compound, symmetry, system, method, result
monoclinic IrCu₃, C2/m, biaxially strained by -1% in the (001) plane, LDA, density of states within about 0.2 eV of the Fermi level 0.677 states/eV per atom; mean Fermi velocity 3.831 10⁵ m/s
trigonal Nb₂Ni₃Si₄, P-3m1, -, GGA-PBEsol, density of states within about 0.2 eV of the Fermi level 0.383 states/eV per atom